| Crystal | System | Functional | Result |
|---|---|---|---|
| cubic rocksalt (B1) GaN with strontium and zirconium substituting 4.17% and 4.17% of the cations, respectively | stress-free, one quasi-random Ga44Sr2Zr2N48 cell | r2SCAN+rVV10 | effective number of nearest neighbors of N 5.7; average bond distance of N to its bonded neighbors 2.120 Å |
| cubic rocksalt (B1) AlN with beryllium and hafnium substituting 25% and 25% of the cations, respectively | stress-free, one quasi-random Al24Be12Hf12N48 cell | r2SCAN+rVV10 | effective number of nearest neighbors of N 4.2; average bond distance of N to its bonded neighbors 1.959 Å |
| wurtzite Al0.75Sc0.25N co-doped with Si on 8.33% of cation sites and C on 8.33% of anion sites | stress-free, one quasi-random Al32Sc12Si4C4N44 cell | r2SCAN+rVV10 | effective number of nearest neighbors of N 3.7 |
| cubic rocksalt (B1) GaN with beryllium and hafnium substituting 4.17% and 4.17% of the cations, respectively | stress-free, one quasi-random Ga44Be2Hf2N48 cell | r2SCAN+rVV10 | effective number of nearest neighbors of N 5.6; average bond distance of N to its bonded neighbors 2.088 Å |
| Ca/Ti co-substituted AlN in the layered hexagonal phase, kept flat, with cation-site fractions of 8.33% and 8.33%, respectively | clamped to the wurtzite phase's (0001) plane at -1% biaxial strain, one quasi-random Al40Ca4Ti4N48 cell | r2SCAN+rVV10 | effective number of nearest neighbors of N 3.3; average bond distance of N to its bonded neighbors 1.826 Å |
| cubic rocksalt (B1) GaN with magnesium and molybdenum substituting 6.25% and 2.08% of the cations, respectively | stress-free, one quasi-random Ga44Mg3MoN48 cell | r2SCAN+rVV10 | effective number of nearest neighbors of N 5.9; average bond distance of N to its bonded neighbors 2.106 Å |
| tetragonal (P42/nmc) Hf0.5Zr0.5O2 with N on 3.12% of the anion sites and compensating vacancies on 1.56% of the O sites | clamped to the polar phase's (001) plane at -2% biaxial strain, in its own lowest orientation, one quasi-random Hf16Zr16O61N2 cell | r2SCAN+rVV10 | effective number of nearest neighbors of N 3.9; average bond distance of N to its bonded neighbors 2.146 Å |